Computed values

Compound  Space group  Functional  Atomic volume [Å³ per atom]
CNBr  Pmmn  HSE06+D3  22.3
NiPd3Zn  Cmmm  r2SCAN  13.8
CsYbCl3  Pm-3m  PBE  32.9
MnSnO4  P2/c  r2SCAN+rVV10  10.3